Simulation summary

## Sr$_{2}$Pd$_{3}$Si$_{2}$ (C2/m)
DFT (r2SCAN) results
electric field gradient V$_{zz}$ at Sr: -7.57 ×10²¹ V/m²
electric field gradient asymmetry η at the strontium nucleus: 0.55
absolute value of eQV_zz/h at the strontium nucleus: 55.8 MHz
highest ν$_{NQR}$(Sr): 9.08 MHz
electric field gradient V$_{zz}$ at Si: -1.81 ×10²¹ V/m²
electric field gradient asymmetry η at the silicon nucleus: 0.73

## K$_{2}$AgPdF$_{6}$ (Fm$\bar{3}$m)
DFT (r2SCAN) results
Ag 4d contribution to N(E$_{F}$) in states per eV per Ag atom: 0.26
Pd 4d contribution to N(E$_{F}$) in states per eV per Pd atom: 0.51
F 2p contribution to N(E$_{F}$) in states per eV per F atom: 0.084